Simulation summary

Compound; Symmetry; System; Theory; Remark; Result
(11-20)-oriented Li₈SiO₆ surface; P6₃cm, No. 185; O termination above 3 Li (out of Li₃O) and Li₂O₂; r²SCAN; -; E_surf 1.06 J/m²
Sc2S2.25Se0.75; Fddd; random alloy; r²SCAN; -; "mean nearest-neighbor Sc–S bond distance 2.59 Å; mean nearest-neighbor Sc–Se bond distance 2.68 Å"
1T-VSe₂; P-3m1, No. 164; dilute solid solution of strontium; r2SCAN+rVV10; it replaces Se; "solution energy referenced to the solute chemical potential at saturation 1.66 eV; relaxation volume ΔV_rel 23.6 Å³ per solute atom"
Zr₄BN₃; Pm-3m, No. 221; dilute solid solution of nickel; r²SCAN; "it replaces B; with a chemical potential of -1.42 eV for the replaced atom"; solution energy relative to the elemental solute 0.76 eV
CsHoCdTe₃; Cmcm, No. 63; V_Cs defect, in the growth that favours it most; r2SCAN+rVV10 with HSE06 band edges; -; "formation energy at the VBM for charge state 0 1.19 eV; formation energy at the VBM for charge state -1 1.23 eV"
YbTl; Pm-3m; Tl and Yb on each other's sites, charge: 0; r²SCAN; -; close anti-site pair energy 2.08 eV
Hf3BN2; Immm; (010) surface, ending in Hf3BN2 over Hf3BN2; r²SCAN; -; direction-averaged surface stress (tensile positive) 3.2 N/m
Ba2LaTi3O9; Cmmm; -; r2SCAN+U; -; enthalpy of formation -3.48 eV/atom